First-principles data

compound; symmetry; case; method; remark; result
Ti₃Cu₃O; Fd3̄m; S at the O position (S_{O}), 1 out of 4; r²SCAN; -; energy of substitution 3.39 eV
ZrSn2SSe5; Cm; -; PET-OMat-S (machine-learned potential); doubtful: it includes the strain energy of another functional's geometry; heat of formation -0.65 eV/atom